r²SCAN predicts that cubic bismuth tetroxide has a density of 9.89 g/cm³, an energy above competing phases of 190 meV/atom, a cohesive energy of 3.57 eV/atom and a states at Fermi level of 0.68 per eV per atom.

r²SCAN predicts that VWC (space group P3m1) has a density of 11.77 g/cm³, an energy above competing phases of 91 meV/atom, a cohesive energy of 7.08 eV/atom and a states at Fermi level of 0.45 per eV per atom.

r²SCAN predicts that gadolinium indate (space group P6_3/mmc, no. 194) has a density of 7.32 g/cm³, an energy above competing phases of 20 meV/atom and a cohesive energy of 5.76 eV/atom.

r2SCAN+rVV10 predicts that the lithium erbium telluride LiErTe2 (space group R-3m, no. 166) has a density of 6.38 g/cm³ and an energy above competing phases of -39 meV/atom.

r2SCAN+rVV10 gives the cesium cadmium tin telluride Cs2CdSnTe4 (space group I-42m, no. 121) a density of 5.39 g/cm³, an energy above competing phases of -26 meV/atom and a cohesive energy of 2.87 eV/atom.

PBE gives AgBrCl4 (space group Pccm, no. 49) a density of 2.07 g/cm³, an energy above competing phases of 37 meV/atom and a cohesive energy of 1.79 eV/atom.

r²SCAN gives ordered Cs0.75Li0.25F (space group I-43m, no. 217) a density of 4.42 g/cm³, an energy above competing phases of 139 meV/atom and a cohesive energy of 3.69 eV/atom.

r²SCAN gives the lead ytterbium chloride Pb2YbCl6 (space group P2_1/m, no. 11) (no spin) a density of 4.93 g/cm³, a cohesive energy of 3.49 eV/atom and a states at Fermi level of 0.537 per eV per atom.

r2SCAN+U gives Cs2CoF6 (space group Fm-3m) a density of 4.13 g/cm³ and an energy above competing phases of -81 meV/atom.

r²SCAN predicts that the cesium niobium nitride CsNbN2 (space group Fd-3m, no. 227) has a density of 4.79 g/cm³, an energy above competing phases of 9 meV/atom and a cohesive energy of 5.17 eV/atom.

r²SCAN predicts that double perovskite LiLa2IrO6 has a density of 7.72 g/cm³ and a cohesive energy of 5.94 eV/atom.

r2SCAN+U+rVV10 predicts that CsW2Cl7 (space group I4/mmm) has a density of 5.01 g/cm³ and an energy above competing phases of 225 meV/atom.

r2SCAN+rVV10 gives cubic germanium monotelluride (space group Fm-3m, no. 225) a density of 6.33 g/cm³ and a cohesive energy of 3.30 eV/atom. In the lab, it shows a density of 6.14 g/cm³ (halite). In the lab, GeTe (R3m) shows a cohesive energy of 589 kJ/mol (heats of formation).

r²SCAN predicts that Pa2Os2Ir4B (space group I4/mmm) has a density of 19.08 g/cm³, a cohesive energy of 7.80 eV/atom and a states at Fermi level of 0.454 per eV per atom.

PBE gives MgH2P2O5 (space group I41) a density of 0.88 g/cm³ and a cohesive energy of 4.68 eV/atom.

r2SCAN+rVV10 gives the lithium indium antimonide Li2InSb (space group Fm-3m, no. 225) a density of 5.03 g/cm³, an energy above competing phases of 87 meV/atom, a cohesive energy of 2.60 eV/atom and a states at Fermi level of 0.02 per eV per atom.

r²SCAN gives Tc2Al3 (space group P-3m1) a density of 5.58 g/cm³, a cohesive energy of 4.84 eV/atom and a states at Fermi level of 0.787 per eV per atom. In the lab, Tc2Al3 (P-3m1) shows a density of 6.022 g/cm³ (X-ray).

r2SCAN+rVV10 predicts that La4Sn2ICl3 (space group P3m1, no. 156) has a density of 5.16 g/cm³, an energy above competing phases of 29 meV/atom and a cohesive energy of 4.74 eV/atom.

PBE gives Heusler ScPd2Al (space group Fm-3m, no. 225) a density of 7.26 g/cm³, an energy above competing phases of -40 meV/atom, a cohesive energy of 4.68 eV/atom and a states at Fermi level of 0.50 per eV per atom.

rev-vdW-DF2 predicts that the beryllium telluride BeTe2 (space group P-42_1m, no. 113) has a density of 5.25 g/cm³ and an energy above competing phases of 86 meV/atom.

PBEsol predicts that the lithium chromium lead sulfide LiCrPb6S2 (space group P3m1, no. 156) has a density of 9.37 g/cm³ and a states at Fermi level of 0.38 per eV per atom.

PBE predicts that MnPtAu2 intermetallic (space group I4/mmm, no. 139) has a density of 16.23 g/cm³, an energy above competing phases of 104 meV/atom, a cohesive energy of 4.01 eV/atom and a states at Fermi level of 0.33 per eV per atom.

r2SCAN+rVV10 gives zirconium(II) iodide (space group R3m, no. 160) a density of 6.18 g/cm³, an energy above competing phases of 24 meV/atom and a cohesive energy of 3.99 eV/atom.

r²SCAN gives MnAgAu intermetallic (space group Pnma, no. 62) a density of 11.93 g/cm³, an energy above competing phases of 62 meV/atom, a cohesive energy of 3.34 eV/atom and a states at Fermi level of 0.34 per eV per atom.